[r2SCAN] a-Ga-Zn-O (cation ratio Ga:Zn = 1:1), H atom (neighbours Zn at 1.77 Å (which has 3 O), Zn at 1.87 Å (4 O); nearest O at 2.51 and 2.60 Å) with the most spin in its sphere at interstitial H (charge 0; as H on metal; nearest metals Zn at 1.8 Å, Zn at 1.9 Å, Zn at 3.0 Å, Ga at 3.2 Å and Zn at 3.3 Å) (remark: a learned potential made the glass; the structure isn't a minimum in HSE06; this form is never the stable one in HSE06): site-projected s spin magnetisation (PAW sphere) = 0.191 electrons
[HSE06 on r2SCAN geometries] InGaZnO4 (amorphous), In atom (neighbours O at 2.05, 2.06, 2.16 and 2.25 Å; nearest metal In at 3.15 Å; 2.19 Å from the defect) at an O vacancy (charge +1; the missing O was bonded to 2 In and 1 Zn; nearest metals In at 1.9 Å, In at 2.2 Å, Zn at 2.5 Å, Ga at 3.4 Å and Ga at 3.6 Å) (remark: a learned potential made the glass; this form is never the stable one in HSE06): site-projected s spin magnetisation (PAW sphere) = 0.037 electrons, np↑ − np↓ within the atomic PAW sphere = 0.035 electrons, d spin density integrated over the atom's PAW sphere = 0.006 electrons
[LAK on r2SCAN geometries] amorphous InGaZnO_x (In/Ga/Zn molar ratio 1/3/6), O atom (neighbours Ga at 1.87 Å (which has 3 O), Zn at 1.89 Å (3 O), Zn at 1.91 Å (4 O); 2.96 Å from the defect) at an O vacancy (charge +1; the missing O was bonded to 1 Ga and 3 Zn; nearest metals Zn at 1.8 Å, Ga at 1.8 Å, Zn at 2.4 Å, Zn at 2.7 Å and Zn at 3.3 Å) (remark: a learned potential made the glass; this form is never the stable one in HSE06): site-projected s spin magnetisation (PAW sphere) = 0.006 electrons, np↑ − np↓ within the atomic PAW sphere = 0.047 electrons
[HSE06 on r2SCAN geometries] amorphous InGaZnO_x (In/Ga/Zn molar ratio 3/1/2), O atom (neighbours Zn at 2.04 Å (which has 5 O), Zn at 2.08 Å (5 O), In at 2.13 Å (4 O), In at 2.18 Å (6 O); 2.88 Å from the defect) at an O vacancy (charge +1; the missing O was bonded to 3 In; nearest metals In at 2.1 Å, In at 2.3 Å, In at 3.0 Å, Zn at 3.4 Å and Zn at 3.4 Å) (remark: a learned potential made the glass; it may ionize in a larger cell; this form is never the stable one in HSE06): site-projected s spin magnetisation (PAW sphere) = 0.006 electrons, np↑ − np↓ within the atomic PAW sphere = 0.040 electrons
[LAK on r2SCAN geometries] a-In-Zn-O (cation ratio In:Zn = 1:2), In atom (neighbours O at 2.14, 2.16, 2.17, 2.18, 2.22 and 2.28 Å; nearest metal Zn at 3.12 Å; 5.46 Å from the defect) at an O vacancy holding one H (charge 0; as H on metal; the missing O was bonded to 1 In and 3 Zn; nearest metals Zn at 2.0 Å, Zn at 2.2 Å, Zn at 2.3 Å, In at 2.4 Å and Zn at 2.7 Å) (remark: a learned potential made the glass; it may ionize in a larger cell; this form is never the stable one in HSE06): site-projected s spin magnetisation (PAW sphere) = 0.001 electrons, np↑ − np↓ within the atomic PAW sphere = 0.000 electrons, d spin density integrated over the atom's PAW sphere = 0.000 electrons
[LAK on r2SCAN geometries] amorphous Ga-Zn oxide (Ga:Zn = 1:5), Ga atom (neighbours O at 1.82, 1.84, 1.88 and 1.93 Å; nearest metal Zn at 3.03 Å; 4.77 Å from the defect) at an O vacancy (charge +1; the missing O was bonded to 2 Ga and 1 Zn; nearest metals Ga at 1.8 Å, Ga at 2.0 Å, Zn at 2.6 Å, Zn at 3.0 Å and Zn at 3.4 Å) (remark: a learned potential made the glass; this form is never the stable one in HSE06): site-projected s spin magnetisation (PAW sphere) = 0.003 electrons, np↑ − np↓ within the atomic PAW sphere = 0.005 electrons, d spin density integrated over the atom's PAW sphere = 0.001 electrons
[r2SCAN] amorphous InGaZnO_x (In/Ga/Zn molar ratio 5/1/6), In atom (neighbours O at 2.08, 2.12, 2.13, 2.15 and 2.17 Å; nearest metal Zn at 3.02 Å; 4.37 Å from the defect) at an O vacancy holding one H (charge 0; as H on metal; the missing O was bonded to 2 In and 2 Zn; nearest metals In at 1.8 Å, In at 2.0 Å, In at 2.5 Å, Zn at 2.5 Å and Zn at 2.8 Å) (remark: a learned potential made the glass; it may ionize in a larger cell; this form is never the stable one in HSE06): site-projected s spin magnetisation (PAW sphere) = 0.002 electrons, np↑ − np↓ within the atomic PAW sphere = 0.002 electrons, d spin density integrated over the atom's PAW sphere = 0.001 electrons
[HSE06 on r2SCAN geometries] amorphous In-Zn oxide (In:Zn = 1:1), O atom (neighbours In at 2.12 Å (which has 5 O), In at 2.24 Å (6 O), In at 2.26 Å (5 O), In at 2.30 Å (6 O); 6.18 Å from the defect) at an O vacancy holding one H (charge 0; as H on metal; the missing O was bonded to 2 In and 2 Zn; nearest metals In at 2.0 Å, Zn at 2.1 Å, In at 2.2 Å, Zn at 2.3 Å and Zn at 3.0 Å) (remark: a learned potential made the glass; it may ionize in a larger cell; this form is never the stable one in HSE06): site-projected s spin magnetisation (PAW sphere) = 0.007 electrons, np↑ − np↓ within the atomic PAW sphere = 0.060 electrons
[r2SCAN] a-In-Ga-O (cation ratio In:Ga = 1:5), O atom (neighbours Ga at 1.88 Å (which has 4 O), Ga at 1.92 Å (3 O), Ga at 1.96 Å (5 O); 2.39 Å from the defect) at an O vacancy (charge +1; the missing O was bonded to 1 In and 2 Ga; nearest metals Ga at 1.5 Å, Ga at 2.5 Å, In at 2.6 Å, In at 3.4 Å and Ga at 3.6 Å) (remark: a learned potential made the glass; this form is never the stable one in HSE06): site-projected s spin magnetisation (PAW sphere) = 0.009 electrons, np↑ − np↓ within the atomic PAW sphere = 0.052 electrons
[LAK on r2SCAN geometries] a-Ga-Zn-O (cation ratio Ga:Zn = 5:1), Ga atom (neighbours O at 1.81, 1.83, 1.85 and 1.86 Å; nearest metal Zn at 2.83 Å; 2.97 Å from the defect) at interstitial H (charge 0; as H on metal; nearest metals Zn at 1.9 Å, Ga at 2.2 Å, Ga at 2.8 Å, Ga at 2.9 Å and Ga at 3.0 Å) (remark: a learned potential made the glass; this form is never the stable one in HSE06): site-projected s spin magnetisation (PAW sphere) = -0.001 electrons, np↑ − np↓ within the atomic PAW sphere = -0.002 electrons, d spin density integrated over the atom's PAW sphere = 0.001 electrons
[r2SCAN] amorphous InGaZnO_x (In/Ga/Zn molar ratio 10/1/1), In atom (neighbours O at 2.10, 2.11, 2.12, 2.20, 2.30 and 2.39 Å; nearest metal In at 3.15 Å; 5.21 Å from the defect) at an O vacancy (charge +1; the missing O was bonded to 3 In; nearest metals In at 1.7 Å, In at 2.1 Å, In at 2.7 Å, In at 3.0 Å and In at 3.5 Å) (remark: a learned potential made the glass; the structure isn't a minimum in HSE06; this form is never the stable one in HSE06): site-projected s spin magnetisation (PAW sphere) = 0.002 electrons, np↑ − np↓ within the atomic PAW sphere = 0.002 electrons, d spin density integrated over the atom's PAW sphere = 0.001 electrons
[LAK on r2SCAN geometries] amorphous In-Ga oxide (In:Ga = 1:2), Ga atom (neighbours O at 1.80, 1.90, 1.96 and 2.24 Å; nearest metal Ga at 2.68 Å; 1.64 Å from the defect) with the most spin in its sphere at an O vacancy (charge +1; the missing O was bonded to 3 Ga; nearest metals Ga at 1.6 Å, Ga at 1.9 Å, Ga at 2.2 Å, In at 3.2 Å and Ga at 3.7 Å) (remark: a learned potential made the glass; this form is never the stable one in HSE06): site-projected s spin magnetisation (PAW sphere) = 0.078 electrons, np↑ − np↓ within the atomic PAW sphere = 0.085 electrons, d spin density integrated over the atom's PAW sphere = 0.011 electrons